DFT results

bare Pt(111), reaction C6H17N2Si* → CH2* + C5H15N2Si* at a full inhibitor layer of bis(dimethylamino)dimethylsilane (bound by SiMe2(NMe2)2 → SiC6H17N2* + ½ H2; 1.2 per nm²), 1.67 nm² cell by optB88-vdW//r2SCAN+rVV10 (remark: r2SCAN+rVV10 missed its lab check on layers' densities and losses) -> activation barrier 1.29 eV
amorphous HfO2 with 6.7 OH per nm², tetraisopropoxohafnium adsorbed on a full inhibitor layer of bis(dimethylamino)dimethylsilane (bound by SiMe2(NMe2)2 + H* → SiC4H12N* + C2H7N; 1.7 per nm²), 1.19 nm² cell by r2SCAN+rVV10 (remark: not checked against measurements; crowded by its periodic images; one patch of a glass that a learned potential made) -> molecular adsorption energy (negative if bound) -1.01 eV
hydrogen-passivated Si0.5Ge0.5(100)-(2×1) surface with a single H on every dimer atom, reaction MoOCl4 → MoCl4* + O*, 1.22 nm² surface unit cell, gas-phase pressure of 10 Pa by transition-state theory on rev-vdW-DF2//r2SCAN+rVV10 (remark: this method missed its lab check on sticking probabilities; a higher saddle may lie on the way; one random arrangement of the alloy; other bonds change too; with estimated vibrations) -> log10 of the reverse rate constant in s⁻¹ (250 °C) 1.5
alpha-cristobalite SiO2(101) with 4.9 surface hydroxyls per nm² present as single silanols, Mo(CO)6 adsorbed, 1.63 nm² surface unit cell, gas-phase pressure of 10 Pa by transition-state theory on HSE06-D3(BJ)//r2SCAN+rVV10 (remark: not checked against measurements) -> log10 of the equilibrium fractional coverage by the intact molecule, ignoring reactions (250 °C) -7.7
clean ruthenium (0001) surface, tetrakis(dimethylamido)hafnium adsorbed on a full inhibitor layer of butyltrihydroxysilane (bound by Si(nBu)(OH)3 → SiC4H11O3* + ½ H2; 5.1 per nm²), less one molecule per cell,, lateral cell area: 1.57 nm² by optB88-vdW//r2SCAN+rVV10 (remark: not checked against measurements; the reference layer relaxed to a lower form) -> molecular adsorption energy (negative if bound) -0.84 eV
clean molybdenum (110) surface, reaction Ta(NtBu)(NMe2)3 → Ta(NtBu)(NMe2)2* + NMe2* (Ta(NtBu)(NMe2)3 = (tert-butylimido)tris(dimethylamido)tantalum) at a full inhibitor layer of (dimethylamino)trimethylsilane (bound by SiMe3(NMe2) → SiC5H14N* + ½ H2; 2.0 per nm²), 1.54 nm² surface unit cell, gas-phase pressure of 10 Pa by transition-state theory on optB88-vdW//r2SCAN+rVV10 (remark: not checked against measurements; from a constrained structure, not a true saddle; the inhibitors move aside, over an unknown barrier; with estimated vibrations) -> log10 of the rate constant of the reaction from the adsorbed state in s⁻¹ (250 °C) -8.6
distorted bare cubic TaN(100) surface, reaction Hf(NMe2)4 → C8H23HfN4* + H* (by C-H scission, on the surface's metal atoms; Hf(NMe2)4 = tetrakis(dimethylamido)hafnium) at a full inhibitor layer of aniline (bound by aniline → C6H6N* + ½ H2; 3.9 per nm²), less one molecule per cell,, lateral cell area: 1.54 nm² by rev-vdW-DF2//r2SCAN+rVV10 (remark: not checked against measurements; from a constrained structure, not a true saddle; its electronic state is in doubt; the ideal slab's distortion is peculiar to this cell) -> transition-state energy (relative to the separated reactants) 0.47 eV, activation barrier (from the adsorbed state) 1.30 eV, shift of the transition-state energy by the inhibitor (inhibited less uninhibited surface, each at its best site) 3.30 eV
rutile SnO2(110), hydroxylated (terminal OH: 4.7 nm⁻², bridging OH: 4.7 nm⁻²), reaction O-H* + RuO4 → O-RuO3(OH)*, lateral cell area: 1.29 nm² by optB88-vdW//r2SCAN+rVV10 (remark: not checked against measurements; includes a surface proton's move; sensitive to the slab's thickness; the product is barely a minimum) -> reaction energy (from the separated reactants to the adsorbed products) 0.56 eV
amorphous InGaZnO4 with 6.9 OH per nm², reaction O-H* + MoF6 → O-MoF5* + HF (with that O pulled off the surface in the product's settled form), 1.16 nm² cell, gas at 10 Pa by transition-state theory on r2SCAN+rVV10 (remark: this method missed its lab check on sticking probabilities; a lower, reacted state exists; includes a rearrangement of the surface; one patch of a glass that a learned potential made; other bonds change too; the slab has a lower form; with estimated vibrations) -> Arrhenius activation energy of the reaction from the adsorbed state (250 °C) 1.23 eV, log10 of the prefactor of the reaction from the adsorbed state in s⁻¹ (250 °C) 13.4, log10 of the rate constant of the reaction from the adsorbed state in s⁻¹ (250 °C) 1.5
disordered RuO2/Ru(0001) with 3.8 OH nm⁻², a stand-in for ruthenium's native oxide, reaction O-H* + Ru(acac)3 → O-Ru(acac)2* + Hacac (Ru(acac)3 = tris(acetylacetonato)ruthenium), lateral cell area: 1.57 nm² by RPBE//r2SCAN+rVV10 (remark: r2SCAN+rVV10 missed its lab check on barriers; its electronic state is in doubt; one patch of a glass that a learned potential made) -> activation barrier (from the adsorbed state) 1.19 eV, transition-state energy (relative to the separated reactants) 2.03 eV
amorphous MoO3 slab model of molybdenum native oxide with 4.1 OH/nm² compared to an amorphous SiO2 slab with 4.1 OH/nm², initial uptake of (1-ethyl-1,4-cyclohexadiene)(ethylbenzene)ruthenium with no inhibitor, precursor pressure of 10 Pa by transition-state theory on HSE06-D3(BJ)//r2SCAN+rVV10 (no better than guessing on published processes) (remark: r2SCAN+rVV10 missed its lab check on sticking probabilities; first steps on ideal surfaces, not a film's selectivity; one patch of a glass that a learned potential made; the limits are for a further step that takes 1 s or no time; the reference surface relaxed to a lower form; the slab has a lower form; this approach missed its lab check on selectivity; uptake on SiO2 is rough; uptake on oxidised Mo may be too high) -> lower limit of log10 of the uptake rate on oxidised Mo over that on SiO2 (150 °C) 0.0, lower limit of log10 of the uptake rate on oxidised Mo over that on SiO2 (250 °C) 0.2, lower limit of log10 of the uptake rate on oxidised Mo over that on SiO2 (350 °C) 0.9, upper limit of log10 of the uptake rate on oxidised Mo over that on SiO2 (150 °C) 5.1, upper limit of log10 of the uptake rate on oxidised Mo over that on SiO2 (250 °C) 8.1, upper limit of log10 of the uptake rate on oxidised Mo over that on SiO2 (350 °C) 8.9
amorphous Al2O3 at an OH density of 7.2 per nm² with adsorbed Ru(chd)(CO)2*, formed by loss of CO from Ru(chd)(CO)3, reaction Ru(chd)(CO)2* + H2 → Ru(chd)(CO)2(H2) (which leaves the surface), lateral cell area: 1.11 nm² by HSE06-D3(BJ)//r2SCAN+rVV10 (remark: not checked against measurements; one patch of a glass that a learned potential made; the saddle may be that of another motion; the slab has a lower form) -> activation barrier (from the adsorbed state) 0.71 eV, transition-state energy (relative to the separated reactants) 0.59 eV